| Compound | System | Functional | Remark | Result |
|---|---|---|---|---|
| monoclinic hafnia | Sr(Hf)-Cu(i) associate, charge +2, spin 1/2, about C1 symmetry, nucleus: Sr with 7 O at 2.28 to 2.53 Å, part of the defect, 2.37 Å from the atom with the most spin | DD-PBE0 on HSE06 geometries | - | CQ(⁸⁷Sr) -85.4 MHz; net unpaired spin inside the atomic Voronoi polyhedron 0.019 electrons |
| a free-standing (101) film of 6 cation layers cut from tetragonal (P42/nmc) Hf0.5Zr0.5O2 | indexed on a 3.6 × 3.6 × 5.2 Å cell, Hf and Zr in alternate planes, bare, doped with 1 Zn for Hf and 1 O vacancy per 45 Å² cell, dopants in the middle layers | PBEsol on r2SCAN+rVV10 geometries | not checked against measurements; the doped film is only metastable; includes a rearrangement of a face | E_sol relative to wurtzite ZnO (taken up) and monoclinic HfO2 (given off) 1.414 eV per Zn; doping-induced change in vacuum-level offset (absolute value) 0.20 eV |
| low-quartz SiO2 (0001) surface covered with geminal silanols at 9.7 OH groups per nm² | etch step (*O)SiF3 + HF(g) + MeOH(g) → *OH + CH3OH(g) + SiF4(g) (HF breaking the last Si-O back bond, with MeOH as the proton's relay; once the site has reacted with 1 HF), simulation cell of 1.44 nm² | HSE06-D3(BJ)//r2SCAN+rVV10 with a CCSD(T) cluster correction | not checked against measurements | ΔE_ads of the co-adsorbed reactant pair (negative if favorable) -1.24 eV; E(separated products) − E(separated reactants) -0.24 eV; reaction energy before product desorption (relative to isolated reactants) -0.76 eV; energy to remove the two co-adsorbed product molecules to the gas phase 0.52 eV |
| amorphous In-Ga-Zn oxide (In:Ga:Zn = 1:4:1) | Ga atom (bonded to 4 O; to 5 O without the defect; 2.46 Å from the defect) at interstitial H (charge -1; as a hydroxyl; nearest metals Ga at 2.4 Å, In at 2.4 Å, Ga at 2.5 Å, Zn at 2.6 Å and Ga at 2.7 Å) | r²SCAN | such values missed their lab check; a learned potential made the glass; metals trap two of the electrons, and in HSE06 such forms are almost never as stable as charge +1 | ⁷¹Ga C_Q 15.7 MHz; electric field gradient asymmetry parameter 0.59 |
| bare Au(111) substrate | ordered monolayer of the carboxylic acid C12H22O2 (R-COOH → RCOO* + ½ H2, R = undec-10-enyl) | r2SCAN+rVV10 on rev-vdW-DF2 geometries | this kind of calculation missed its lab check; without the herringbone reconstruction | most favourable monolayer density in terms of energy per molecule (of 3.92, 4.58 and 5.49) 5.49 molecules/nm² |
| hydroxylated α-Al2O3(0001), with 15.3 bridging OH per nm² | reaction O-H* + LaCp3 → O-La(C5H5)2* + CpH (first ligand exchange), 1.37 nm² cell | rev-vdW-DF2//r2SCAN+rVV10 | not checked against measurements; a ligand has slipped in that state | initial-state adsorption energy ΔE_ads (negative if energetically favourable) -1.28 eV |
| protonolysis reaction AlF3(g) + CH3SH(g) → Al(CH3S)F2(g) + HF(g) | - | collision-limit rate theory on PW6B95-D3(BJ)//ωB97X-D3(BJ) | the same calculation in ωB97M-V missed its lab check on rates; no saddle was found, and the real rate may be far lower | decadic logarithm of an upper limit on the reaction rate constant in cm³ per molecule per second at 100 °C in the high-pressure limit -19.4; decadic logarithm of an upper limit on the reaction rate constant in cm³ per molecule per second at 200 °C in the high-pressure limit -17.3; decadic logarithm of an upper limit on the reaction rate constant in cm³ per molecule per second at 300 °C in the high-pressure limit -15.9; decadic logarithm of an upper limit on the reaction rate constant in cm³ per molecule per second at 400 °C in the high-pressure limit -15.0 |
| the reaction TaCp(NH)(CO)* → TaCp(NH)* + CO* on N-terminated ε-TaN(10-11) | - | rev-vdW-DF2 | - | transition-state Ta–C bond length for the bond being broken 3.34 Å; imaginary frequency of the transition state (magnitude, rigid slab) 188 cm^-1; net atomic Bader charges summed over the adsorbate in the transition state -0.86 e; change in forward activation energy on including zero-point energy -0.06 eV |